{"formula": "low-density amorphous InGaZnO4 (5.24 g/cm³)", "case": "O atom (bonded to 2 Ga and 1 Zn; 2.67 Å from the defect) at an O vacancy holding one H (charge +1; as H on metal; the missing O was bonded to 2 Ga and 1 Zn; nearest metals Ga at 1.8 Å, Ga at 1.9 Å, Zn at 2.6 Å, Zn at 3.0 Å and Zn at 3.2 Å)", "xc": "HSE06 on r2SCAN geometries", "remark": "such values missed their lab check; a learned potential made the glass; the sign means little, as η is near 1", "C_Q(¹⁷O) [MHz]": 5.28}